DFT results

When Cu<sub>15</sub>Pt in No. 187 is calculated with DFT-HSE06, the atomic volume is 12 Å³ per atom. When Ba<sub>2</sub>NiSi<sub>2</sub>Zn<sub>3</sub> in No. 156 is calculated with DFT-PBEsol, the atomic volume is 22 Å³ per atom. We ran r²SCAN+rVV10 on FeO<sub>3</sub>Si in No. 51 and found that its magnetic moment is 0.8 μB per atom. We ran DFT-PBEsol on UNi2P2O10 in P-1 and found that its atomic volume is 12 Å³ per atom. We ran DFT-PBEsol on CaPd<sub>2</sub>Pt in No. 123 and found that its ΔE<sub>f</sub> is -0.5 eV/atom. We ran PBEsol+SOC on ZrPb in I41/amd and found that its N(E) within ~0.2 eV of E<sub>F</sub> is 0.680 states/eV per atom. When Co<sub>2</sub>Ru<sub>3</sub> in No. 139 (+2.4% [001] uniaxial strain, lateral dimensions fixed) is calculated with DFT-HSE06 (remark: doubtful: the cells may be in different spin or electronic states, so their differences needn't come from the stated change), the magnetic moment is 1.2 μB per atom. When Cu<sub>5</sub>Ir<sub>2</sub>Ni in No. 47 (at the lattice parameters of NiAg<sub>2</sub>Cu<sub>5</sub>) is calculated with DFT (LDA), the N(E) within ~0.2 eV of E<sub>F</sub> is 1.070 states/eV per atom. When Sc4RuPd2Zn in R-3m is calculated with DFT-HSE06, the elastic tensor component C<sub>33</sub> is 171.3 GPa, the elastic tensor component C<sub>44</sub> is 53.78 GPa, the ν<sub>H</sub> is 0.302, the v<sub>L</sub> (polycrystal) is 5.221 km s⁻¹, the speed of sound (shear waves, polycrystal) is 2.779 km s⁻¹ and the Debye temperature derived from elastic moduli is 354.6 K. We ran DFT-r2SCAN on AuGa<sub>4</sub>PdSc<sub>2</sub> in No. 38 and found that its calculated VBM–CBM gap is 0.0 eV. When Ca<sub>2</sub>O<sub>6</sub>ScTa in No. 225 is calculated with TPSS, the electron effective mass is 0.55 m0. We ran PET-MAD-S 1.6 (machine-learned potential) on AuBiCa in No. 186 (ε<sub>biax</sub> = +3% in the (0001) plane) and found that its energy difference ΔE with respect to the unstrained lattice is 17.31 meV/atom and its direction-averaged in-plane stress σ<sub>ip</sub> (positive for tension) is 3.369 GPa. When HgLiPtV in No. 216 is calculated with DFT (LDA), the atomic volume is 15 Å³ per atom. When AsBiLu<sub>2</sub> in No. 129 is calculated with DFT-r2SCAN, the crystal density is 8.755 g/cm³, the average nearest-neighbor distance ⟨d<sub>NN</sub>⟩ is 2.779 Å, the lattice constant a is 4.877 Å, the unit-cell edge length c is 10.11 Å and the average nearest-neighbor distance at the 5-coordinate As site is 2.699 Å. We ran SevenNet-l3i5 (machine-learned potential) on O<sub>7</sub>Ti<sub>2</sub>Tl<sub>2</sub> in No. 12 and found that its bulk modulus K is 101 GPa. When Cd<sub>2</sub>HgS<sub>2</sub>Te in No. 8 is calculated with DFT (LDA), the ΔE<sub>f</sub> is -0.5 eV/atom. We ran revTPSS on NaAgBaCoV2O8 in P3m1 (remark: doubtful: it includes the strain energy of another functional's geometry) and found that its ΔE<sub>f</sub> is -1.9 eV/atom. When MgCdHg2Te4 in P3m1 is calculated with DFT-HSE06, the crystal density is 6.220 g/cm³, the average nearest-neighbor distance ⟨d<sub>NN</sub>⟩ is 2.827 Å, the lattice constant a is 4.624 Å, the unit-cell edge length c is 30.23 Å and the average nearest-neighbor distance at the 4-coordinate Te site is 2.832 Å. When HgN<sub>3</sub>O<sub>6</sub>Tl in No. 146 is calculated with DFT-r2SCAN, the reciprocal of the direction-averaged inverse hole effective mass is 1.465 m0. We ran DFT (LDA) on ordered PbCd<sub>0.5</sub>Hg<sub>0.5</sub>Se<sub>2</sub> in No. 121 and found that its atomic volume is 33 Å³ per atom. We ran DFT-HSE06 on α-NiMoO4 in C2/m and found that its calculated VBM–CBM gap is 4.2 eV. Experiment gives it a band gap of 2.2 eV. When LaZnGeI in R-3m (+2.4% biaxial strain in the (0001) plane) is calculated with HSE06+D3, the calculated VBM–CBM gap is 1.2 eV. We ran r²SCAN+rVV10 on B2 CoSi (ε<sub>biax</sub> = -4.5% in the (001) plane) and found that its magnetic moment is 0.3 μB per atom. We ran rVV10 on Cl<sub>2</sub>H<sub>10</sub>N<sub>2</sub>O<sub>4</sub>Si<sub>3</sub> in No. 2 (remark: doubtful) and found that its electron effective mass is 1.60 m0.